Calculations on the initial uptake of bis(ethylcyclopentadienyl)ruthenium after the inhibitor bis(dimethylamino)dimethylsilane (100 Pa; a layer with a one-molecule gap in each cell wherever it stays) on uncovered Ru(0001) vs. NH2/NH-terminated amorphous Si3N4 (4.3 and 4.3 per nm² respectively) (P_prec = 10 Pa) with transition-state theory on rev-vdW-DF2//r²SCAN+rVV10 (no better than guessing on published processes) (remark: this method missed its lab check on sticking probabilities; first steps on ideal surfaces, not a film's selectivity; one patch of a glass that a learned potential made; the slab has a lower form; this approach missed its lab check on selectivity; uptake on Ru(0001) may be too high; uptake on Si3N4 is rough) yield a log10 of the uptake rate on Ru(0001) over that on Si3N4 (150 °C) of 24.3, a log10 of the uptake rate on Ru(0001) over that on Si3N4 (250 °C) of 20.5 and a log10 of the uptake rate on Ru(0001) over that on Si3N4 (350 °C) of 17.6.